First-principles data

B3LYP-D4/C-PCM run on second transition state in the aqueous cleavage of the Si-N bond of Si(NH2)2F-NHSiH3 (a cluster model of silicon nitride) by water (helped by acetic acid), 3 further explicit waters, etchant at 1 mol/L, associative path; at this point: H transfer finished: Si-N distance (bond to the leaving group) = 1.727 Å, magnitude of the imaginary frequency = 691 cm-1
B3LYP-D4/C-PCM run on first intermediate along the reaction coordinate for breaking the Si-N bond of Si(OH)3-NHSiH3 (a cluster representing silicon nitride) with OH⁻ in aqueous medium, 3 further explicit waters, etchant at 1 mol/L, associative path; at this point: adduct finished: Si-N distance (bond to the leaving group) = 1.743 Å
B3LYP-D4/C-PCM run on the second transition state in the aqueous cleavage of the Si-N bond of Si(OH)3-N(CH3)2 (a cluster model of SiCN) by OH⁻, 3 further explicit waters, etchant at 1 mol/L, associative path; at this point: Si-N breaks finished: Si-N distance (bond to the leaving group) = 2.432 Å, magnitude of the imaginary frequency = 138 cm-1
B3LYP-D4/C-PCM run on the third transition state in the aqueous cleavage of the Si-N bond of Si(NH2)(OH)2-NH2 (a cluster model of silicon nitride) by H3PO4, 3 further explicit waters, etchant at 1 mol/L, associative path; at this point: Si-N breaks finished: Si-N distance (bond to the leaving group) = 2.857 Å, magnitude of the imaginary frequency = 144 cm-1
B3LYP-D4/C-PCM run on second transition state in the aqueous cleavage of the Si-N bond of Si(NH2)3-NHSiH3 (a cluster model of silicon nitride) by HF with H3PO4, 3 further explicit waters, etchant at 1 mol/L, its parts already together, associative path; at this point: H transfer finished: Si-N distance (bond to the leaving group) = 1.708 Å, magnitude of the imaginary frequency = 930 cm-1
B3LYP-D4/C-PCM run on eighth transition state in the aqueous cleavage of the Si-N bond of Si(NH2)3-N(CH3)SiH3 (a cluster model of SiCN) by water (helped by H3PO4), 3 further explicit waters, etchant at 1 mol/L, associative path; at this point: H transfer finished: Si-N distance (bond to the leaving group) = 1.822 Å, magnitude of the imaginary frequency = 1028 cm-1
ωB97X-D3(BJ) run on gas-phase transition state leading from C6H5NH2 + Si(NH2)4 to NH3 + Si(NH2)3(NHC6H5), singlet path; second reactant: a molecular model of an amino group; surface modeled: silicon nitride finished: Si-N distance (forming bond) = 2.23 Å, Si-N Mayer bond order (forming bond) = 0.48
B3LYP-D4/C-PCM run on the first transition state in the aqueous cleavage of the Si-N bond of Si(OH)3-NHCH3 (a cluster model of SiCN) by HF with H3O⁺, 3 further explicit waters, etchant at 1 mol/L, its parts already together, associative path; at this point: Si-F forms and H transfer finished: Si-N distance (bond to the leaving group) = 1.868 Å, magnitude of the imaginary frequency = 178 cm-1, Si-F distance (forming bond) = 2.389 Å, angle between the forming bond and the bond to the leaving group = 173 degrees
B3LYP-D4/C-PCM run on third transition state in the aqueous cleavage of the Si-N bond of SiF3-NH2 (a cluster model of silicon nitride) by water, 3 further explicit waters, in pure water, associative path; at this point: 2 H transfers finished: Si-N distance (bond to the leaving group) = 1.752 Å, magnitude of the imaginary frequency = 574 cm-1
ωB97X-D3(BJ) run on the reactant complex of the gas-phase reaction Si(CH3)2(N(CH3)2)2 + SiF(OH)(OSiH3)2 → Si(CH3)2(N(CH3)2)(OSiF(OSiH3)2) + HN(CH3)2, singlet; second reactant: a molecular model of a silanol beside a fluoride; surface modeled: silica finished: Si-N distance (bond that the reaction breaks) = 1.77 Å, Si-N Mayer bond order (bond that the reaction breaks) = 0.91, H-O distance (bond that the reaction breaks) = 1.01 Å, H-O Mayer bond order (bond that the reaction breaks) = 0.82, Si-O distance (bond that the reaction forms) = 3.53 Å, Si-O Mayer bond order (bond that the reaction forms) = 0.04
ωB97X-D3(BJ) run on reactant complex of the gas-phase ligand exchange SiH3N(CH3)2 + Al(CH3)3 → SiH3CH3 + Al(N(CH3)2)(CH3)2, calculated as a singlet finished: Si-N distance (bond that the reaction breaks) = 1.78 Å, Si-N Mayer bond order (bond that the reaction breaks) = 0.89, Al-C distance (bond that the reaction breaks) = 1.98 Å, Al-C Mayer bond order (bond that the reaction breaks) = 1.03, Si-C distance (bond that the reaction forms) = 3.30 Å, Si-C Mayer bond order (bond that the reaction forms) = 0.04
B3LYP-D4/C-PCM run on the first transition state in the aqueous cleavage of the Si-N bond of Si(NHSiH3)3-NH2 (a cluster model of silicon nitride) by water (helped by HF), 3 further explicit waters, etchant at 1 mol/L, associative path; at this point: Si-O forms and H transfer finished: Si-N distance (bond to the leaving group) = 1.898 Å, magnitude of the imaginary frequency = 117 cm-1, Si-O distance (forming bond) = 2.303 Å, angle between the forming bond and the bond to the leaving group = 179 degrees
B3LYP-D4/C-PCM run on fourth transition state in the aqueous cleavage of the Si-N bond of Si(NH2)3-NHSi(NH2)3 (a cluster model of silicon nitride) by OH⁻, 3 further explicit waters, etchant at 1 mol/L, associative path; at this point: Si-N breaks and 2 H transfers finished: Si-N distance (bond to the leaving group) = 2.125 Å, magnitude of the imaginary frequency = 895 cm-1
B3LYP-D4/C-PCM run on the first intermediate in the aqueous cleavage of the Si-N bond of SiF3-N(SiH3)2 (a cluster model of silicon nitride) by HF2⁻ with NH4⁺, 3 further explicit waters, etchant at 1 mol/L, its parts already together, associative path; at this point: adduct finished: Si-N distance (bond to the leaving group) = 1.728 Å
B3LYP-D4/C-PCM run on sixth transition state in the aqueous cleavage of the Si-N bond of Si(NH2)2F-NHSiH3 (a cluster model of silicon nitride) by HF2⁻, 1 further explicit water, etchant at 1 mol/L, associative path; at this point: Si-N breaks finished: Si-N distance (bond to the leaving group) = 2.554 Å, magnitude of the imaginary frequency = 92 cm-1
B3LYP-D4/C-PCM run on second transition state in the aqueous cleavage of the Si-N bond of Si(NH2)3-NH2 (a cluster model of silicon nitride) by HF with HCl, 3 further explicit waters, etchant at 1 mol/L, its parts already together, associative path; at this point: Si-N breaks finished: Si-N distance (bond to the leaving group) = 3.036 Å, magnitude of the imaginary frequency = 116 cm-1
B3LYP-D4/C-PCM run on second intermediate in the aqueous cleavage of the Si-N bond of Si(NH2)3-N(SiH3)2 (a cluster model of silicon nitride) by acetic acid, 3 further explicit waters, etchant at 1 mol/L, associative path; at this point: adduct finished: Si-N distance (bond to the leaving group) = 1.758 Å, Si-O distance (new bond) = 1.648 Å, angle between the new bond and the bond to the leaving group = 114 degrees
B3LYP-D4/C-PCM run on first transition state in the aqueous cleavage of the Si-N bond of SiH2(NH2)-NHSiH3 (a cluster model of hydrogen-rich nitride or polysilazane) by H3PO4, 3 further explicit waters, etchant at 1 mol/L, associative path; at this point: Si-O forms finished: Si-N distance (bond to the leaving group) = 1.708 Å, magnitude of the imaginary frequency = 87 cm-1, Si-O distance (forming bond) = 2.274 Å, angle between the forming bond and the bond to the leaving group = 84 degrees
B3LYP-D4/C-PCM run on fifth intermediate in the aqueous cleavage of the Si-N bond of Si(NH2)2F-NHSiH3 (a cluster model of silicon nitride) by H2SO4, 3 further explicit waters, etchant at 1 mol/L, its parts already together, associative path; at this point: adduct finished: Si-N distance (bond to the leaving group) = 1.760 Å
B3LYP-D4/C-PCM run on fourth intermediate in the aqueous cleavage of the Si-N bond of Si(NH2)2F-NHSiH3 (a cluster model of silicon nitride) by HF with H3O⁺, 3 further explicit waters, etchant at 1 mol/L, its parts already together, associative path; at this point: adduct finished: Si-N distance (bond to the leaving group) = 1.948 Å, Si-O distance (new bond) = 1.720 Å, angle between the new bond and the bond to the leaving group = 92 degrees
ωB97X-D3(BJ) run on reactant complex of the gas-phase reaction Si(CH3)3(NHSi(CH3)3) + C6H5OH → Si(CH3)3(OC6H5) + Si(CH3)3(NH2), singlet; second reactant: a molecular model of a phenolic hydroxyl; surface modeled: an oxidised carbon mask, or a resist finished: Si-N distance (bond that the reaction breaks) = 1.75 Å, Si-N Mayer bond order (bond that the reaction breaks) = 0.97, H-O distance (bond that the reaction breaks) = 0.98 Å, H-O Mayer bond order (bond that the reaction breaks) = 0.91, Si-O distance (bond that the reaction forms) = 3.67 Å, Si-O Mayer bond order (bond that the reaction forms) = 0.03
B3LYP-D4/C-PCM run on first transition state of the Si-N bond-breaking wet-etch reaction of Si(OH)3-N(SiH3)2 (SiN_x cluster model) with aqueous HF2⁻, 3 further explicit waters, etchant at 1 mol/L, associative path; at this point: Si-F forms finished: Si-N distance (bond to the leaving group) = 1.738 Å, magnitude of the imaginary frequency = 133 cm-1, Si-F distance (forming bond) = 2.149 Å, angle between the forming bond and the bond to the leaving group = 83 degrees
B3LYP-D4/C-PCM run on fourth transition state in the aqueous cleavage of the Si-N bond of Si(NH2)3-N(SiH3)2 (a cluster model of silicon nitride) by HF with acetic acid, 3 further explicit waters, etchant at 1 mol/L, its parts already together, associative path; at this point: H transfer finished: Si-N distance (bond to the leaving group) = 1.825 Å, magnitude of the imaginary frequency = 612 cm-1
B3LYP-D4/C-PCM run on second intermediate in the aqueous cleavage of the Si-N bond of Si(CH2SiH3)(OH)2-NHSiH3 (a cluster model of SiCN) by water (helped by H3PO4), 3 further explicit waters, etchant at 1 mol/L, associative path; at this point: adduct finished: Si-N distance (bond to the leaving group) = 2.120 Å
B3LYP-D4/C-PCM run on TS3 for Si–N bond cleavage in Si(OH)3-NHCH3 (SiCN cluster model) by aqueous OH⁻, 3 further explicit waters, etchant at 1 mol/L, associative path; at this point: H transfer finished: Si-N distance (bond to the leaving group) = 2.054 Å, magnitude of the imaginary frequency = 828 cm-1
B3LYP-D4/C-PCM run on Si(OH)3-NHBH2 in an aqueous medium, initial state, bond at the dash not yet attacked finished: Si-N distance (bond to the leaving group) = 1.727 Å
B3LYP-D4/C-PCM run on the second transition state in the aqueous cleavage of the Si-N bond of Si(NHSiH3)(NH2)2-NHSiH3 (a cluster model of silicon nitride) by H3PO4, 3 further explicit waters, etchant at 1 mol/L, associative path; at this point: 2 H transfers finished: Si-N distance (bond to the leaving group) = 1.812 Å, magnitude of the imaginary frequency = 687 cm-1
B3LYP-D4/C-PCM run on intermediate in the aqueous cleavage of the Si-N bond of Si(OH)3-NHSiF3 (a cluster model of silicon nitride) by water, 3 further explicit waters, in pure water, associative path; at this point: adduct finished: Si-N distance (bond to the leaving group) = 1.853 Å
B3LYP-D4/C-PCM run on Si(OH)3-NHSi(CH3)3 cluster model of SiCN at the first transition state of silicon–nitrogen bond scission by OH⁻ in water, 3 further explicit waters, etchant at 1 mol/L, associative path; at this point: Si-O forms finished: Si-N distance (bond to the leaving group) = 1.724 Å, magnitude of the imaginary frequency = 192 cm-1, Si-O distance (forming bond) = 2.373 Å, angle between the forming bond and the bond to the leaving group = 81 degrees
B3LYP-D4/C-PCM run on fourth intermediate in the aqueous cleavage of the Si-N bond of Si(NH2)3-N(SiH3)2 (a cluster model of silicon nitride) by H2SO4, 3 further explicit waters, etchant at 1 mol/L, its parts already together, associative path; at this point: adduct finished: Si-N distance (bond to the leaving group) = 1.807 Å
B3LYP-D4/C-PCM run on the third intermediate in the aqueous cleavage of the Si-N bond of Si(NH2)2(OH)-NHSiH3 (a cluster model of silicon nitride) by NH3, 3 further explicit waters, etchant at 1 mol/L, associative path; at this point: adduct finished: Si-N distance (bond to the leaving group) = 2.053 Å
B3LYP-D4/C-PCM run on first transition state in the aqueous cleavage of the Si-N bond of Si(NH2)3-NHSi(OH)3 (a cluster model of silicon nitride) by HF with H3O⁺, 3 further explicit waters, etchant at 1 mol/L, its parts already together, associative path; at this point: Si-F forms finished: Si-N distance (bond to the leaving group) = 1.682 Å, magnitude of the imaginary frequency = 72 cm-1, Si-F distance (forming bond) = 2.637 Å, angle between the forming bond and the bond to the leaving group = 86 degrees